amorphous Ga-Zn oxide (Ga:Zn = 5:1), O vacancy (charge +1; the missing O was bonded to 3 Ga; nearest metals Ga at 1.5 Å, Ga at 1.7 Å, Ga at 3.0 Å, Ga at 3.2 Å and Ga at 3.6 Å)
functional: r2SCAN
remark: not checked against measurements; a learned potential made the glass; this form is never the stable one in HSE06
square root of the second central moment of the full EPR spectrum due to In, Ga and H hyperfine interactions: 52.3 mT
standard deviation of the full EPR spectrum due to In, Ga and H hyperfine splittings excluding the largest-contributing nucleus: 30.9 mT
participation ratio P of the spin distribution (~170-atom cell, whole cell = 1): 0.046

amorphous InGaZnO4 of low density (4.75 g/cm³), O vacancy holding one H (charge 0; as H on metal; the missing O was bonded to 3 In; nearest metals In at 1.8 Å, In at 2.0 Å, In at 2.2 Å, Zn at 3.1 Å and Zn at 3.3 Å)
functional: r2SCAN
remark: not checked against measurements; a learned potential made the glass; it may ionize in a larger cell; this form is never the stable one in HSE06
square root of the second central moment of the full EPR spectrum due to In, Ga and H hyperfine interactions: 314.3 mT
standard deviation of the full EPR spectrum due to In, Ga and H hyperfine splittings excluding the largest-contributing nucleus: 161.9 mT
participation ratio P of the spin distribution (~170-atom cell, whole cell = 1): 0.054